First-principles data

- Zr₂TiBi (space group #123): r²SCAN 400–700 nm absorption cross section per volume of a sphere in water in the small-particle limit 11 μm²/μm³, 700–1350 nm absorption cross section per volume of a sphere in water in the small-particle limit 3.6 μm²/μm³